Calculations on a Cr_{Ga} center in monoclinic Ga2O3 (octahedral Ga site, neutral charge state with 3 unpaired electrons, defect concentration 1×10²⁰ cm⁻³) with PBEsol (partly with r2SCAN force constants) + T-matrix and Boltzmann transport (remark: the same calculation in r2SCAN missed its lab check; leaves out scattering by the defect's spin or reorientation; the longest shear waves are probably too slow) yield a mean phonon-defect scattering rate from the mass change alone (1 THz) of 0.0059 ns⁻¹.

With r2SCAN + T-matrix and Boltzmann transport, we obtain for W on C's site in 3C-SiC in F-43m (charge +2, W relaxed off the site, no free-carrier scattering, 1e20 defects/cm³) (remark: this method missed its lab check on dopants that give free carriers) a mean phonon-defect scattering rate from the mass change alone (2 THz) of 4.0 ns⁻¹, a mean phonon-defect scattering rate from the mass change alone (3 THz) of 50 ns⁻¹, a mean phonon-defect scattering rate from the mass change alone (4 THz) of 720 ns⁻¹, a mean phonon-defect scattering rate from the mass change alone (6 THz) of 140 ns⁻¹, a mean phonon-defect scattering rate from the mass change alone (8 THz) of 66 ns⁻¹ and a mean phonon-defect scattering rate from the mass change alone (12 THz) of 78 ns⁻¹.

With PBEsol (partly with r2SCAN force constants) + T-matrix and Boltzmann transport, we obtain for W on Ge's site in diamond-cubic Ge in Fd-3m (neutral, 2 unpaired electrons, 1e20 defects/cm³) (remark: the same calculation in r2SCAN missed its lab check; leaves out scattering by the defect's spin or reorientation; from a small supercell, whose images affect the defect strongly; the host's gap nearly or wholly closes in this functional) a mean phonon-defect scattering rate from the mass change alone (0.5 THz) of 0.036 ns⁻¹, a mean phonon-defect scattering rate from the mass change alone (1 THz) of 0.92 ns⁻¹, a mean phonon-defect scattering rate from the mass change alone (1.5 THz) of 23 ns⁻¹, a mean phonon-defect scattering rate from the mass change alone (2 THz) of 40 ns⁻¹, a mean phonon-defect scattering rate from the mass change alone (3 THz) of 19 ns⁻¹ and a mean phonon-defect scattering rate from the mass change alone (4 THz) of 13 ns⁻¹.

Calculations on a Ru_{B} center in cubic BAs in F-43m (q = +1, defect density 1×10²⁰ cm⁻³, without phonon-carrier scattering) with HSE06 (partly with r2SCAN force constants) + T-matrix and Boltzmann transport (remark: the same calculation in r2SCAN missed its lab check on dopants that give free carriers; from a small supercell, whose images affect the defect strongly) yield a mean phonon-defect scattering rate from the mass change alone (1.5 THz) of 0.38 ns⁻¹, a mean phonon-defect scattering rate from the mass change alone (2 THz) of 1.5 ns⁻¹, a mean phonon-defect scattering rate from the mass change alone (3 THz) of 17 ns⁻¹, a mean phonon-defect scattering rate from the mass change alone (4 THz) of 100 ns⁻¹, a mean phonon-defect scattering rate from the mass change alone (6 THz) of 33 ns⁻¹ and a mean phonon-defect scattering rate from the mass change alone (8 THz) of 33 ns⁻¹.

Calculations on an As_{Zn} center in wurtzite ZnO in P6_3mc (q = +1, defect density 1×10²⁰ cm⁻³, without phonon-carrier scattering) with HSE06 (partly with r2SCAN force constants) + T-matrix and Boltzmann transport (remark: the same calculation in r2SCAN missed its lab check on dopants that give free carriers) yield a mean phonon-defect scattering rate from the mass change alone (1.5 THz) of 0.020 ns⁻¹, a mean phonon-defect scattering rate from the mass change alone (2 THz) of 0.075 ns⁻¹, a mean phonon-defect scattering rate from the mass change alone (3 THz) of 1.1 ns⁻¹ and a mean phonon-defect scattering rate from the mass change alone (4 THz) of 1.6 ns⁻¹.

Calculations on a Zn dopant on a B site in c-boron nitride (N_defect = 1e20 cm^-3, charge state -1, free-carrier scattering omitted) with r2SCAN + T-matrix and Boltzmann transport (remark: this method missed its lab check on dopants that give free carriers) yield a mean phonon-defect scattering rate from the mass change alone (3 THz) of 0.52 ns⁻¹, a mean phonon-defect scattering rate from the mass change alone (4 THz) of 2.1 ns⁻¹, a mean phonon-defect scattering rate from the mass change alone (6 THz) of 22 ns⁻¹, a mean phonon-defect scattering rate from the mass change alone (8 THz) of 280 ns⁻¹, a mean phonon-defect scattering rate from the mass change alone (12 THz) of 120 ns⁻¹ and a mean phonon-defect scattering rate from the mass change alone (16 THz) of 65 ns⁻¹.

Calculations on an Y_{Al} center in alpha-Al2O3 in R-3c (with 1 × 10²⁰ cm⁻³ of charge-neutral defects) with PBEsol (partly with r2SCAN force constants) + T-matrix and Boltzmann transport (remark: the same calculation in r2SCAN missed its lab check) yield a mean phonon-defect scattering rate from the mass change alone (2 THz) of 0.53 ns⁻¹, a mean phonon-defect scattering rate from the mass change alone (3 THz) of 4.0 ns⁻¹, a mean phonon-defect scattering rate from the mass change alone (4 THz) of 26 ns⁻¹, a mean phonon-defect scattering rate from the mass change alone (6 THz) of 170 ns⁻¹, a mean phonon-defect scattering rate from the mass change alone (8 THz) of 76 ns⁻¹ and a mean phonon-defect scattering rate from the mass change alone (12 THz) of 37 ns⁻¹.

With HSE06 (partly with r2SCAN force constants) + T-matrix and Boltzmann transport, we obtain for a Be_{Zn} center in ZnInGaO4 in R3m (ordered cell, neutral defect density 1e20 cm⁻³) (remark: the same calculation in r2SCAN missed its lab check; the real, disordered material conducts heat much less well) a mean phonon-defect scattering rate from the mass change alone (0.5 THz) of 0.0035 ns⁻¹, a mean phonon-defect scattering rate from the mass change alone (1 THz) of 0.055 ns⁻¹, a mean phonon-defect scattering rate from the mass change alone (1.5 THz) of 0.27 ns⁻¹, a mean phonon-defect scattering rate from the mass change alone (2 THz) of 0.87 ns⁻¹, a mean phonon-defect scattering rate from the mass change alone (3 THz) of 8.8 ns⁻¹ and a mean phonon-defect scattering rate from the mass change alone (4 THz) of 25 ns⁻¹.

With HSE06 (partly with r2SCAN force constants) + T-matrix and Boltzmann transport, we obtain for S on C's site in C in Fd-3m (neutral, 1e20 defects/cm³) (remark: the same calculation in r2SCAN missed its lab check; from a small supercell, whose images affect the defect strongly; the force constants are rough) a mean phonon-defect scattering rate from the mass change alone (4 THz) of 0.12 ns⁻¹, a mean phonon-defect scattering rate from the mass change alone (6 THz) of 0.75 ns⁻¹, a mean phonon-defect scattering rate from the mass change alone (8 THz) of 3.1 ns⁻¹, a mean phonon-defect scattering rate from the mass change alone (12 THz) of 42 ns⁻¹, a mean phonon-defect scattering rate from the mass change alone (16 THz) of 130 ns⁻¹ and a mean phonon-defect scattering rate from the mass change alone (24 THz) of 63 ns⁻¹.

Calculations on a N_{As} center in zinc-blende GaAs in F-43m (with 1 × 10²⁰ cm⁻³ of charge-neutral defects) with PBEsol (partly with r2SCAN force constants) + T-matrix and Boltzmann transport (remark: the same calculation in r2SCAN missed its lab check) yield a mean phonon-defect scattering rate from the mass change alone (0.5 THz) of 0.010 ns⁻¹, a mean phonon-defect scattering rate from the mass change alone (1 THz) of 0.17 ns⁻¹, a mean phonon-defect scattering rate from the mass change alone (1.5 THz) of 1.1 ns⁻¹, a mean phonon-defect scattering rate from the mass change alone (2 THz) of 5.8 ns⁻¹, a mean phonon-defect scattering rate from the mass change alone (3 THz) of 24 ns⁻¹ and a mean phonon-defect scattering rate from the mass change alone (4 THz) of 7.0 ns⁻¹.

Calculations on an As_{O} center in cubic In2O3 (off-centre As configuration, q = +1, n_def = 1 × 10^20 cm^-3, phonon–electron scattering omitted) with HSE06 (partly with r2SCAN force constants) + T-matrix and Boltzmann transport (remark: the same calculation in r2SCAN missed its lab check on dopants that give free carriers) yield a mean phonon-defect scattering rate from the mass change alone (0.5 THz) of 0.0039 ns⁻¹, a mean phonon-defect scattering rate from the mass change alone (1 THz) of 0.063 ns⁻¹, a mean phonon-defect scattering rate from the mass change alone (1.5 THz) of 0.34 ns⁻¹, a mean phonon-defect scattering rate from the mass change alone (2 THz) of 1.2 ns⁻¹, a mean phonon-defect scattering rate from the mass change alone (3 THz) of 5.1 ns⁻¹ and a mean phonon-defect scattering rate from the mass change alone (4 THz) of 7.8 ns⁻¹.

Calculations on a Ge_{Al} center in wurtzite AlN in P6_3mc (q = -1, defect density 1×10²⁰ cm⁻³, without phonon-carrier scattering) with HSE06 (partly with r2SCAN force constants) + T-matrix and Boltzmann transport (remark: the same calculation in r2SCAN missed its lab check on dopants that give free carriers) yield a mean phonon-defect scattering rate from the mass change alone (2 THz) of 0.39 ns⁻¹, a mean phonon-defect scattering rate from the mass change alone (3 THz) of 2.6 ns⁻¹, a mean phonon-defect scattering rate from the mass change alone (4 THz) of 13 ns⁻¹, a mean phonon-defect scattering rate from the mass change alone (6 THz) of 160 ns⁻¹, a mean phonon-defect scattering rate from the mass change alone (8 THz) of 59 ns⁻¹ and a mean phonon-defect scattering rate from the mass change alone (12 THz) of 55 ns⁻¹.

With r2SCAN + T-matrix and Boltzmann transport, we obtain for a Zr_{Hf} center in m-HfO2 (with 1 × 10²⁰ cm⁻³ of charge-neutral defects) (remark: this method missed its lab check; the host's anharmonic force constants fit less well than usual) a mean phonon-defect scattering rate from the mass change alone (1.5 THz) of 0.27 ns⁻¹, a mean phonon-defect scattering rate from the mass change alone (2 THz) of 0.91 ns⁻¹, a mean phonon-defect scattering rate from the mass change alone (3 THz) of 6.3 ns⁻¹, a mean phonon-defect scattering rate from the mass change alone (4 THz) of 25 ns⁻¹, a mean phonon-defect scattering rate from the mass change alone (6 THz) of 38 ns⁻¹ and a mean phonon-defect scattering rate from the mass change alone (8 THz) of 50 ns⁻¹.

With PBEsol (partly with r2SCAN force constants) + T-matrix and Boltzmann transport, we obtain for a Si_{Ga} center in zinc-blende GaP in F-43m (q = +1, defect density 1×10²⁰ cm⁻³, without phonon-carrier scattering) (remark: the same calculation in r2SCAN missed its lab check on dopants that give free carriers) a mean phonon-defect scattering rate from the mass change alone (0.5 THz) of 0.0039 ns⁻¹, a mean phonon-defect scattering rate from the mass change alone (1 THz) of 0.066 ns⁻¹, a mean phonon-defect scattering rate from the mass change alone (1.5 THz) of 0.39 ns⁻¹, a mean phonon-defect scattering rate from the mass change alone (2 THz) of 1.6 ns⁻¹ and a mean phonon-defect scattering rate from the mass change alone (3 THz) of 20 ns⁻¹.

Calculations on a Ti_{Al} center in zinc-blende AlP in F-43m (q = +1, defect density 1×10²⁰ cm⁻³, without phonon-carrier scattering) with PBEsol (partly with r2SCAN force constants) + T-matrix and Boltzmann transport (remark: the same calculation in r2SCAN missed its lab check on dopants that give free carriers) yield a mean phonon-defect scattering rate from the mass change alone (1 THz) of 0.027 ns⁻¹, a mean phonon-defect scattering rate from the mass change alone (1.5 THz) of 0.17 ns⁻¹, a mean phonon-defect scattering rate from the mass change alone (2 THz) of 0.74 ns⁻¹, a mean phonon-defect scattering rate from the mass change alone (3 THz) of 14 ns⁻¹, a mean phonon-defect scattering rate from the mass change alone (4 THz) of 24 ns⁻¹ and a mean phonon-defect scattering rate from the mass change alone (6 THz) of 14 ns⁻¹.

With PBEsol (partly with r2SCAN force constants) + T-matrix and Boltzmann transport, we obtain for an As_{N} center in hexagonal GaN (with 1 × 10²⁰ cm⁻³ of charge-neutral defects) (remark: the same calculation in r2SCAN missed its lab check) a mean phonon-defect scattering rate from the mass change alone (1 THz) of 0.038 ns⁻¹, a mean phonon-defect scattering rate from the mass change alone (1.5 THz) of 0.21 ns⁻¹, a mean phonon-defect scattering rate from the mass change alone (2 THz) of 0.72 ns⁻¹, a mean phonon-defect scattering rate from the mass change alone (3 THz) of 5.4 ns⁻¹, a mean phonon-defect scattering rate from the mass change alone (4 THz) of 27 ns⁻¹ and a mean phonon-defect scattering rate from the mass change alone (6 THz) of 11 ns⁻¹.